Crystal & Symmetry & Case & Method & Remark & Result \\
\hline
TaWS$_2$Se$_2$ & P3m1 & at 4 GPa & LDA (VWN) & - & N(E) within ~0.2 eV of E$_F$ 0.441 states/eV per atom \\
Pb$_3$Hg$_2$S$_5$ & C2/m & - & vdW-DF-cx & - & m$_e$* 0.28 m₀ \\
Fe$_2$Pt$_2$PdNi & Cm & +3.6% uniaxial strain along [100] & DFT-PBEsol & - & magnetic moment 1.24 μB per atom \\
BiSbSe$_2$Te & - & atomically thin sheet & DFT-PBEsol & without LO-TO splitting & highest-frequency Γ mode without LO–TO splitting 188 cm⁻¹ \\
AlB$_5$N$_6$ & P31m & - & SevenNet-l3i5 (machine-learned potential) & - & mean atomic volume 6.7 Å³ per atom \\
AuPO$_2$ & R-3m & - & DFT-PBE & - & mean atomic volume 13.4 Å³ per atom \\
In$_2$Ga$_2$SSe$_3$ & P3m1 & - & RPBE+D3 & doubtful: it includes the strain energy of another functional's geometry & E$_f$ -0.57 eV/atom \\
ZrSn$_2$S$_6$ & C2/m & -1.5% biaxial strain in the (001) plane & HSE06@PBE & - & computed VBM–CBM gap 1.74 eV \\
Ba$_2$SnTiO$_6$ & P4/mmm & +4.5% biaxial strain in the (001) plane, other dimensions held & PET-OMat-S (machine-learned potential) & - & E$_{strained}$ − E$_{unstrained}$ 53.22 meV/atom; average in-plane stress (σ$_{xx}$ + σ$_{yy}$)/2 (tensile > 0) 12.09 GPa \\
purple plague (AuAl$_2$) & Fm-3m & +1% uniaxial strain along [111] & EAM (force field) & without LO-TO splitting & highest-frequency Γ mode without LO–TO splitting 200 cm⁻¹ \\
CaAl$_2$Ge$_2$ & P-3m1 & - & DFT-PBEsol & - & N(E) within ~0.2 eV of E$_F$ 0.123 states/eV per atom; orientationally averaged unscreened plasma frequency 2.066 eV; in-plane Drude plasma frequency 2.281 eV; c-axis Drude plasma frequency 1.548 eV; direction-averaged resistivity scaling figure of merit (ρ$_{0λ}$) 62.15 10⁻¹⁶ Ω m²; ρλ perpendicular to the c-axis 53.19 10⁻¹⁶ Ω m² \\
NbMoS$_3$Se & P3m1 & - & r2SCAN+rVV10 & doubtful: it includes the strain energy of another functional's geometry & E$_f$ -1.06 eV/atom \\